First-principles data

crystal  space group  system  method  remark  equilibrium E_a for Rh-vacancy-assisted diffusion from the ground-state site, Rh-rich [eV]  Q (V_Rh mechanism, equilibrium, Al-rich, from the most stable site) [eV]
RhAl  Pm-3m  dissolved Sn, rich limits set by the pure elements or spontaneous vacancies, ignoring other compounds  PBEsol on r2SCAN geometries  the same calculation in r2SCAN missed its lab check; may not be converged with the cell's size; this route is in doubt  9.75  3.94